Simulation summary

1. trigonal Nb₄W₂Mo₃ (P3̄m1), (112̄0) face, 9.0 Å film: r²SCAN+SOC density of states within about 0.2 eV of the Fermi level 0.762 states/eV per atom
2. ZrCoGe (P4/nmm), (100) surface, 13.3 Å film: DFT-LDA density of states within about 0.2 eV of the Fermi level 0.768 states/eV per atom
3. trigonal TaVN (P3m1), (112̄0) face, 4.5 Å film: optPBE-vdW density of states within about 0.2 eV of the Fermi level 0.679 states/eV per atom
4. ilmenite CoTiO₃, (0001) face, 9.2 Å film: r2SCAN meta-GGA density of states within about 0.2 eV of the Fermi level 0.461 states/eV per atom, spin polarisation near the Fermi level -100 %, largest spin moment on one atom 2.655 μB
5. trigonal PdAuSnSb (P3m1), (112̄0) face, 6.3 Å film: r2SCAN meta-GGA density of states within about 0.2 eV of the Fermi level 0.609 states/eV per atom
6. ScZrGa4 (Imm2): r2SCAN meta-GGA density of states within about 0.2 eV of the Fermi level 0.377 states/eV per atom
7. rhombohedral Ti₃WRu₄ (R3̄m), (112̄0) face, 6.5 Å film: r2SCAN meta-GGA density of states within about 0.2 eV of the Fermi level 0.739 states/eV per atom
8. tetragonal TiTaCo₂ (P4/mmm), (110) face, 6.0 Å film: DFT (PBEsol) density of states within about 0.2 eV of the Fermi level 0.982 states/eV per atom
9. Ta2Te2Se (C2/m): SOGGA density of states within about 0.2 eV of the Fermi level 0.406 states/eV per atom
10. orthorhombic Ag₃BiTe₄ (Pmn2₁), (010) face, 15.5 Å film: DFT (PBEsol) density of states within about 0.2 eV of the Fermi level 0.504 states/eV per atom
11. monoclinic PtTa₂S₂Se₄ (C2/m), atomically thin sheet, 2 layers: DFT-LDA density of states within about 0.2 eV of the Fermi level 0.166 states/eV per atom
12. hexagonal LaInAl (P6̄m2), (112̄0) face, 9.5 Å film: AM05 density of states within about 0.2 eV of the Fermi level 0.827 states/eV per atom
13. LiMgPdSn (F-43m), (110) surface, 4.5 Å film: r²SCAN+rVV10 density of states within about 0.2 eV of the Fermi level 0.425 states/eV per atom
14. orthorhombic YNiIn₂ (Cmcm), (001) face, 10.9 Å film: DFT (PBEsol) density of states within about 0.2 eV of the Fermi level 0.758 states/eV per atom
15. rhombohedral Ru₂Co₅ (R3̄m), (101̄1) face, 11.0 Å film: r2SCAN meta-GGA density of states within about 0.2 eV of the Fermi level 0.933 states/eV per atom, spin polarisation near the Fermi level -38.61 %, largest spin moment on one atom 2.124 μB
16. Mg₂PtAg₃O₆, (010) surface slab, about 14 Å thick ({11-20} on the underlying hexagonal axes): DFT (PBEsol) density of states within about 0.2 eV of the Fermi level 0.559 states/eV per atom
17. orthorhombic W₂B₃ (Imm2), (100) face, 9.1 Å film: r²SCAN+SOC density of states within about 0.2 eV of the Fermi level 0.278 states/eV per atom
18. tetragonal Ti₂TaFe (P4/mmm): BEEF-vdW density of states within about 0.2 eV of the Fermi level 0.861 states/eV per atom, mean Fermi velocity 3.249 10⁵ m/s
19. monoclinic ScIrO₄ (P2₁/c), (010) face, 7.6 Å film: DFT (PBEsol) density of states within about 0.2 eV of the Fermi level 0.520 states/eV per atom
20. tetragonal La₉Ga₄ (I4/m), (101) face, 4.7 Å film: HSE06 hybrid DFT density of states within about 0.2 eV of the Fermi level 1.213 states/eV per atom
21. Y₂RhSi₂, (100) surface slab, about 13 Å thick (on the ordered crystal's own axes), with Lu for the outermost Y: AM05 density of states within about 0.2 eV of the Fermi level 0.648 states/eV per atom
22. tetragonal Ca₃MgIn₄ (P4/mmm), (110) face, 13.1 Å film: HSE06 hybrid DFT (remark: doubtful: the cell's symmetry or starting geometry may have kept it from a lower structure) density of states within about 0.2 eV of the Fermi level 0.331 states/eV per atom
23. hexagonal Ta₃Te₄ (P6₃/m), (0001) face, 5.3 Å film: HSE06 hybrid DFT density of states within about 0.2 eV of the Fermi level 0.330 states/eV per atom
24. tetragonal Ni₈Al (I4/mmm), (001) face, 7.0 Å film: HISS (remark: doubtful: the run may have ended in a false, metastable or unconverged electronic or spin state) density of states within about 0.2 eV of the Fermi level 0.215 states/eV per atom, spin polarisation near the Fermi level 25.12 %, largest spin moment on one atom 0.979 μB
25. Ti3Rh2Pd (P4/mmm), (110) surface, 6.1 Å film: r2SCAN meta-GGA density of states within about 0.2 eV of the Fermi level 1.024 states/eV per atom
26. PdNb2S2Se4 (C2/m), sheet, 2 layers: rVV10 density of states within about 0.2 eV of the Fermi level 0.183 states/eV per atom
27. monoclinic Ni₃Sb₂As₂ (P2₁/c), (010) face, 12.7 Å film: r²SCAN+rVV10 density of states within about 0.2 eV of the Fermi level 0.569 states/eV per atom
28. IrNiCu2 (P4mm), (110) surface, 5.5 Å film: r²SCAN+rVV10 density of states within about 0.2 eV of the Fermi level 1.174 states/eV per atom
29. Ni3AsS (Pmc21), (010) surface, 12.9 Å film: DFT (PBEsol) density of states within about 0.2 eV of the Fermi level 0.734 states/eV per atom
30. tetragonal CaNi₂Ga₂ (P4/nmm), (100) face, 8.2 Å film: WC density of states within about 0.2 eV of the Fermi level 0.590 states/eV per atom
31. CrCoP (Pnma), (001) surface, 6.6 Å film: DFT (PBEsol) density of states within about 0.2 eV of the Fermi level 0.704 states/eV per atom, spin polarisation near the Fermi level 17.74 %, largest spin moment on one atom 2.612 μB
32. Ti₆NiAs₂, (101̄0) surface slab, about 12 Å thick (on the ordered crystal's own axes), with Nb for the outermost Ti: HSE06 hybrid DFT density of states within about 0.2 eV of the Fermi level 0.693 states/eV per atom